First-principles data

Q: What does r2SCAN meta-GGA give for the (11-20) face of hexagonal ThIrAl (P-62m) (terminated by Al over 2 Th and, on the other side, terminated by 2 Al over 3 Ir)?
A: The mean surface energy is 1.48 J/m² and the mean tensile surface stress averaged over directions is 1.7 N/m.

Task: estimate the r2SCAN meta-GGA result for the (110) surface of ZnBe3Te4 (P-43m) (ending in Be2Te2 over ZnBeTe2 and, on the other side, ending in ZnBeTe2 over Be2Te2).
Answer: mean surface energy 0.39 J/m², empty surface states below conduction bottom 0.21 eV and mean tensile surface stress averaged over directions 0.3 N/m

Q: What does r2SCAN meta-GGA give for the (11-21) face of hexagonal TmAgSi (P-62m) (terminated by 2 Si over 2 Tm and, on the other side, terminated by AgSi over Tm)?
A: The mean surface energy is 1.35 J/m² and the mean tensile surface stress averaged over directions is 1.0 N/m.

Task: estimate the r²SCAN+rVV10 result for the (110) face of cubic Cd3BeSe4 (P-43m) (terminated by Se over 2 Cd and, on the other side, terminated by CdBeSe2 over Se).
Answer: mean surface energy 0.49 J/m² and mean tensile surface stress averaged over directions 0.3 N/m

Q: What does r2SCAN meta-GGA give for the (100) surface of Ta3S5 (P1) (ending in S over TaS, S, S, Ta and TaS and, on the other side, ending in Ta over S, S, TaS, S and TaS)?
A: The mean surface energy is 0.98 J/m² and the mean tensile surface stress averaged over directions is 0.9 N/m.

Task: estimate the r2SCAN meta-GGA result for the (001) face of tetragonal ZrRh2Pt (P4/mmm) (terminated by ZrPt over 2 Rh and, on the other side, terminated by 2 Rh over ZrPt).
Answer: mean surface energy 2.50 J/m² and mean tensile surface stress averaged over directions 2.0 N/m

Q: What does r2SCAN meta-GGA give for the (001) face of monoclinic Pd5As (C2/m) (terminated by 2 Pd over Pd and, on the other side, terminated by Pd over As)?
A: The mean surface energy is 1.41 J/m² and the mean tensile surface stress averaged over directions is 0.6 N/m.

Task: estimate the r²SCAN+rVV10 result for the (10-10) face of trigonal GaGeSb (P-3m1) (terminated by 2 Ga over GeSb and, on the other side, terminated by GeSb over GeSb).
Answer: mean surface energy 0.88 J/m² and mean tensile surface stress averaged over directions 0.7 N/m

Task: estimate the r2SCAN meta-GGA result for the (11-20) face of hexagonal Fe6Ge2Si (P-62m) (terminated by 2 Fe over Ge2Si and, on the other side, terminated by Fe over 2 Fe).
Answer: mean surface energy 1.80 J/m² and mean tensile surface stress averaged over directions 0.2 N/m

Task: estimate the r2SCAN meta-GGA result for the (10-11) face of hexagonal LaVGe3 (P63/mmc) (terminated by a half-occupied layer of Ge over V and, on the other side, terminated by a half-occupied layer of Ge over Ge).
Answer: mean surface energy 1.37 J/m² and mean tensile surface stress averaged over directions 1.3 N/m

Task: estimate the r2SCAN meta-GGA result for the (100) face of orthorhombic SrMg2MnN4 (Pmn21) (terminated by N over Mg and, on the other side, terminated by SrMnN2 over N).
Answer: mean surface energy 1.40 J/m² and mean tensile surface stress averaged over directions 0.6 N/m

Task: estimate the r²SCAN+rVV10 result for the (10-10) face of cesium bismuth bromide perovskite (terminated by 2 Br over CsBiBr, 2 Br and CsBiBr and, on the other side, terminated by CsBr over 2 Br).
Answer: mean surface energy 0.18 J/m² and mean tensile surface stress averaged over directions 0.1 N/m

Q: What does r2SCAN meta-GGA give for the (001) face of monoclinic Fe5CoAl6 (P2/m) (terminated by FeCoAl2 over 2 Al and, on the other side, terminated by 2 Al over 2 Fe)?
A: The mean surface energy is 1.88 J/m² and the mean tensile surface stress averaged over directions is 1.5 N/m.

Task: estimate the r2SCAN meta-GGA result for the (103) face of tetragonal Nb3Au2 (I4/mmm) (terminated by Nb over Nb and Au and, on the other side, terminated by Nb over Au).
Answer: mean surface energy 2.10 J/m² and mean tensile surface stress averaged over directions 1.9 N/m

Task: estimate the r2SCAN meta-GGA result for the (110) face of strontium pyroantimonate weberite (terminated by a half-occupied layer of O over O and 2 O).
Answer: mean surface energy 1.16 J/m², filled surface states above valence top 0.87 eV and mean tensile surface stress averaged over directions 0.9 N/m

Q: What does r2SCAN meta-GGA give for the (10-11) surface of ScTe (P63/mmc) (ending in Sc over Te and, on the other side, ending in Te over Sc and Te)?
A: The mean surface energy is 0.65 J/m² and the mean tensile surface stress averaged over directions is 0.7 N/m.

Q: What does r2SCAN meta-GGA give for the (010) face of triclinic ZnVSF5 (P-1) (terminated by S over 2 F and, on the other side, terminated by 3 F over V)?
A: The mean surface energy is 0.33 J/m² and the mean tensile surface stress averaged over directions is 0.3 N/m.

Task: estimate the r2SCAN meta-GGA result for the (10-10) face of trigonal Ba9Sn3N2 (P-3m1) (terminated by 2 Ba over SnN and, on the other side, terminated by BaSn over 2 Ba).
Answer: mean surface energy 0.47 J/m² and mean tensile surface stress averaged over directions 0.2 N/m

Q: What does r2SCAN meta-GGA give for the (101) face of tetragonal DyCr4Al8 (I4/mmm) (terminated by DyCr2Al2 over Al and, on the other side, terminated by Al over Al and Cr2Al2)?
A: The mean surface energy is 1.64 J/m² and the mean tensile surface stress averaged over directions is 0.3 N/m.

Q: What does r2SCAN meta-GGA give for the (10-11) face of rhombohedral Zr8C5N3 (R-3m) (terminated by a half-occupied layer of Zr over C3N and, on the other side, terminated by a half-occupied layer of Zr over C2N2)?
A: The mean surface energy is 3.39 J/m² and the mean tensile surface stress averaged over directions is 0.0 N/m.

Q: What does r2SCAN meta-GGA give for the (100) surface of Nb5MoSn2 (P-4m2) (ending in half a plane of Nb over NbMoSn and, on the other side, ending in half a plane of Nb over Nb2Sn)?
A: The mean surface energy is 2.16 J/m² and the mean tensile surface stress averaged over directions is 2.8 N/m.

Q: What does r2SCAN meta-GGA give for the (001) surface of CaGe4O9 (C2) (ending in O over GeO2 and Ge and, on the other side, ending in O over Ge)?
A: The mean surface energy is 1.36 J/m², the filled surface states above valence top is 1.03 eV, the empty surface states below conduction bottom is 0.81 eV and the mean tensile surface stress averaged over directions is 1.8 N/m.

Task: estimate the r2SCAN meta-GGA result for the (101) face of tetragonal Sr3Cd8Ge4 (I4/mmm) (terminated by Sr over Cd and Cd and, on the other side, terminated by Cd over Cd and Ge).
Answer: mean surface energy 0.83 J/m² and mean tensile surface stress averaged over directions 0.6 N/m

Q: What does r2SCAN meta-GGA give for the (010) face of orthorhombic Y5Rh2In4 (Pbam) (terminated by In over Y and, on the other side, terminated by Y over In)?
A: The mean surface energy is 1.19 J/m² and the mean tensile surface stress averaged over directions is 0.8 N/m.

Task: estimate the r2SCAN meta-GGA result for the (110) face of cubic ZnMn2Se4 (Fd-3m) (terminated by Se over Mn and, on the other side, terminated by ZnMnSe2 over Se).
Answer: mean surface energy 0.53 J/m² and mean tensile surface stress averaged over directions 0.2 N/m

Q: What does r2SCAN meta-GGA give for the (110) surface of YRh3Si2 (Imma) (ending in half a plane of Si over Rh)?
A: The mean surface energy is 2.17 J/m² and the mean tensile surface stress averaged over directions is 1.2 N/m.

Q: What does r2SCAN meta-GGA give for the (001) face of triclinic MgTi3V5O16 (P1) (terminated by O (out of 3 O) over V and, on the other side, terminated by 2 O (out of 3 O) over O)?
A: The mean surface energy is 0.65 J/m² and the mean tensile surface stress averaged over directions is -0.7 N/m.

Q: What does r2SCAN meta-GGA give for the (010) face of orthorhombic NbFeGe (Amm2) (terminated by NbFeGe over Fe and, on the other side, terminated by Fe over Ge)?
A: The mean surface energy is 2.24 J/m² and the mean tensile surface stress averaged over directions is 2.9 N/m.

Q: What does r2SCAN meta-GGA give for the (001) face of monoclinic CaLaBiFeO6 (Pc) (terminated by 2 O over BiFe and, on the other side, terminated by O over CaLa)?
A: The mean surface energy is 0.79 J/m² and the mean tensile surface stress averaged over directions is 1.0 N/m.

Q: What does r2SCAN meta-GGA give for the (101) face of tetragonal Ag2InBSe4 (I-4) (terminated by Ag over Se and, on the other side, terminated by Se over B, Se and In)?
A: The mean surface energy is 0.25 J/m² and the mean tensile surface stress averaged over directions is 0.3 N/m.

Q: What does r2SCAN meta-GGA give for the (100) face of cubic Zr6Pt7Al16 (Fm-3m) (terminated by 4 Al over Zr and, on the other side, terminated by 4 Al over Zr4Pt3)?
A: The mean surface energy is 1.93 J/m² and the mean tensile surface stress averaged over directions is 0.6 N/m.

Q: What does r2SCAN meta-GGA give for the (100) face of tetragonal Er2Pd2In (P4/mbm) (terminated by In over Pd and, on the other side, terminated by Pd over Er)?
A: The mean surface energy is 1.37 J/m² and the mean tensile surface stress averaged over directions is 0.7 N/m.